{"compound": "Sc2SeS2", "space_group": "Fdd2", "system": "treated as non-magnetic", "method": "r2SCAN+rVV10", "theoretical energy gap [eV]": 1.11}
{"compound": "NdSiBO5", "space_group": "P31", "method": "r2SCAN+rVV10", "mean atomic volume [Å3/atom]": 11.1}
{"compound": "Fe3InGe2 (30-31) surface", "space_group": "P6/mmm", "method": "r²SCAN", "work function φ [eV]": 4.35}
{"compound": "Ho2Ga3Si", "space_group": "P6/mmm", "system": "spin-orbit: if heavy", "method": "r²SCAN", "r2SCAN logarithmically averaged phonon energy ħω_log, with the spin-orbit coupling correction if any [meV]": 10.0, "clean-limit London penetration depth (r2SCAN, with any spin-orbit correction) [nm]": 60, "clean-limit coherence length (r2SCAN, with any SOC correction) [nm]": 1142, "λ × mean-squared phonon energy from r2SCAN (SOC correction included, if any) [meV²]": 104}
{"compound": "ordered Mg2.5Zn0.5N2", "space_group": "Pmmn", "method": "r²SCAN", "calculated density [g/cc]": 3.32, "formation energy ΔEcp relative to the most competing phases [meV per atom]": 98, "E_coh [eV per atom]": 3.62}
{"compound": "Li2MgSi", "space_group": "P-43m", "system": "(110) surface", "method": "r²SCAN", "surface energy per unit area [J m⁻²]": 1.13}
{"compound": "Na2Pd6P", "space_group": "Fm-3m", "method": "r2SCAN with the coupling to phonons", "r2SCAN electronic specific heat coefficient γ, including any spin-orbit correction [mJ/(mol K²)]": 6.58}
{"compound": "Co3Ni8", "space_group": "C2/m", "method": "PBEsol", "bulk modulus B0 [GPa]": 234}
{"compound": "CaBi2Ta2O9", "space_group": "Cmc21", "method": "G0W0@r2SCAN, with spin-orbit coupling where it matters, at 300 K", "p-type DOS effective mass md* at the G₀W₀ level [mₑ]": 6.95}
{"compound": "MgMnGe2O6", "space_group": "R3", "method": "r2SCAN+U, with HSE06's ε∞", "max. Gamma-point phonon frequency (incl. LO/TO splitting) [1/cm]": 730, "birefringence Δn at zero frequency": 0.15}
{"compound": "AgSbSe", "space_group": "Pnma", "method": "TASK", "theoretical energy gap [eV]": 0.55}
{"compound": "Ba4Sn2Bi5", "space_group": "P2/m", "system": "(001) surface", "method": "r2SCAN+rVV10", "surface energy per unit area [J m⁻²]": 0.53}